Computed values

polar orthorhombic (Pca21) Hf0.5Zr0.5O2 with Y on 18.8% of the cation sites and compensating vacancies on 4.69% of the O sites, mechanically free, single Hf13Zr13Y6O61 SQS, monodomain, long axis as 1, polarization as 3, sign of P taken from the fluorite reference by r2SCAN (remark: not checked against measurements; the polar phase is strongly distorted; a more distorted form of the stress-free polar phase is lower) -> stiffness tensor element c11 333 GPa, stiffness tensor element c22 376 GPa, stiffness tensor element c33 366 GPa, stiffness tensor element c23 123 GPa, stiffness tensor element c13 100 GPa, stiffness tensor element c12 129 GPa
WSi2(112) surface reaction cyclo[CH2CH2CH2CH2CHCH]* → cyclo[CH2CH2CH2CHCHCH]* + H* (tetragonal crystal structure, silicon termination) by harmonic transition-state theory on optB88-vdW//rev-vdW-DF2 (remark: the same calculation in rev-vdW-DF2 missed its lab check on barriers) -> log₁₀ of the forward rate constant kf (s⁻¹) at 200 °C 8.1, log₁₀ of the forward rate constant kf (s⁻¹) at 300 °C 9.1, log₁₀ of the forward rate constant kf (s⁻¹) at 400 °C 9.7, log10 of the reverse reaction rate per site in s⁻¹ at unit coverages and 300 °C 5.4, log10 of the reactive uptake coefficient per gas-surface collision at T = 300 °C 0.0
surface-hydroxylated m-HfO2(-111) (2.3 OH_t and 2.3 OH_br per nm²), surface O atom (bonded to H and Hf, and to Al of the adsorbate; 0.1 Å above the adsorbate-free surface's top heavy atom) beside intact adsorbed AlCl3, adsorbate coverage of 0.76 per nm² by r²SCAN ΔSCF on r²SCAN+rVV10 geometries (remark: its lab check passed, but had no case like this) -> O 1s binding energy (referenced to the vacuum level of the adsorbate-free surface, calibrated to one measured line) 537.25 eV, oxygen 1s core-electron binding energy shift (ΔCEBE) from the same level in the substrate 2.05 eV, O 1s BE shift from the substrate line (initial-state part only) 0.68 eV, final-state contribution to the O 1s core-level shift relative to the substrate peak 1.37 eV
Au(111) bearing 0.9 terrace Cl per nm², etch step *AuCl2 + *Cl → AuCl3(g) (the Au is an adatom, and takes Cl from the terrace), in-plane supercell area: 1.16 nm2 by RPBE//r²SCAN+rVV10 (remark: not checked against measurements) -> overall reaction energy to the desorbed products 1.81 eV, E(adsorbed product, lowest form found) − E(reactant state) 0.57 eV, product desorption energy from the most stable adsorption geometry found 1.24 eV
clean copper (111) surface, tetrakis(dimethylamido)hafnium adsorbed on a full inhibitor layer of benzenethiol (bound by PhSH → C6H5S* + ½ H2; 5.4 per nm²), A = 1.48 nm², P = 10 Pa by transition-state theory on optB88-vdW//r²SCAN+rVV10 (remark: not checked against measurements; with estimated vibrations) -> log10(equilibrium coverage) of the molecularly adsorbed species at 250 °C, as a fraction of sites and with reactions neglected -7.5
Fe_4/TiN(111)-Ti (clean surface, Ti-terminated), before reaction with the surface by RPBE (remark: the same calculation in r2SCAN+rVV10 missed its lab check; the slab's magnetism may be an artefact; its magnetic state differs between methods) -> energy of the heaped or upright form less the flat-lying form 1.22 eV
amorphous multicomponent oxide with In, Ga and Zn cations in a mole ratio of 1:3:6, O vacancy (charge +1; the missing O was bonded to 2 Ga and 1 Zn; nearest metals Ga at 1.7 Å, Ga at 1.7 Å, Zn at 2.0 Å, Zn at 3.1 Å and Zn at 3.5 Å) by HSE06 (remark: not checked against measurements; a learned potential made the glass) -> energy relative to the average of the two neighboring charge states (positive if this form is never stable) 0.77 eV
reaction MoO2(acac)2* + O* → MoO2(acac)* + CH3C(O)2CHC(CH3)O* on Mo(321), acac: acetylacetonate by harmonic transition-state theory on r²SCAN+rVV10//rev-vdW-DF2 (remark: the same calculation in rev-vdW-DF2 missed its lab check on barriers; the barrier may be far too high, as the path may not begin at the reactant's lowest pose; only an estimate, as no saddle converged) -> log10 of the site-normalized forward rate constant in s⁻¹ at unit coverages, 200 °C -13.7, log10 of the site-normalized forward rate constant in s⁻¹ at unit coverages, 300 °C -9.1, log10 of the site-normalized forward rate constant in s⁻¹ at unit coverages, 400 °C -5.9, log10 of the reverse reaction rate per site in s⁻¹ at unit coverages and 300 °C -17.2